DFT results

Formula  Symmetry  Theory  Result  observed
La₂Ti₂O₃Se₂  I4/mmm  DFT (r2SCAN)  calculated density 6.06 g/cc; cohesive energy of the solid 6.18 eV atom⁻¹; N(EF) 0.202 per eV per atom  -
strontium orthotellurate  R-3  DFT-PBE  calculated density 5.22 g/cc; E_hull (compound itself excluded from the hull) 13 meV/atom; cohesive energy of the solid 4.89 eV atom⁻¹  -
K₂GeI₆  P4/mnc  r2SCAN+rVV10  calculated density 4.44 g/cc; E_hull (compound itself excluded from the hull) 81 meV/atom; cohesive energy of the solid 2.46 eV atom⁻¹  -
GdSiTe₃  C2/m  r2SCAN+rVV10  calculated density 5.52 g/cc; cohesive energy of the solid 4.19 eV atom⁻¹  -
TlLuMgS₃  P2₁/m  r2SCAN+rVV10  calculated density 6.19 g/cc; E_hull (compound itself excluded from the hull) 40 meV/atom; cohesive energy of the solid 4.65 eV atom⁻¹  -
Ga₂SnBi₂  R3m  DFT (r2SCAN)  calculated density 6.82 g/cc; E_hull (compound itself excluded from the hull) 31 meV/atom; cohesive energy of the solid 2.69 eV atom⁻¹; N(EF) 0.12 per eV per atom  -
Ni₂TiS₄  C2/m  DFT (r2SCAN)  calculated density 4.32 g/cc; E_hull (compound itself excluded from the hull) 33 meV/atom; cohesive energy of the solid 4.57 eV atom⁻¹; N(EF) 0.09 per eV per atom  -
Tl2CoBr4  P21/m  r2SCAN+U+rVV10  calculated density 5.88 g/cc; E_hull (compound itself excluded from the hull) 6 meV/atom  -
MgNiO₂(OH)₂  P2₁/c  r2SCAN+rVV10  calculated density 4.17 g/cc; E_hull (compound itself excluded from the hull) 42 meV/atom; cohesive energy of the solid 4.36 eV atom⁻¹  -
Rb₂CuHgBr₆  P-1  r2SCAN+rVV10  calculated density 4.99 g/cc; E_hull (compound itself excluded from the hull) 12 meV/atom; cohesive energy of the solid 2.64 eV atom⁻¹  -
YCoC₂H  Amm2  DFT (r2SCAN)  calculated density 5.83 g/cc; E_hull (compound itself excluded from the hull) 25 meV/atom; cohesive energy of the solid 5.65 eV atom⁻¹; N(EF) 0.04 per eV per atom  -
chalcopyrite lithium indium telluride  -  r2SCAN+rVV10  calculated density 4.79 g/cc; cohesive energy of the solid 3.07 eV atom⁻¹  density = 4.87 g/cm³ (tetragonal)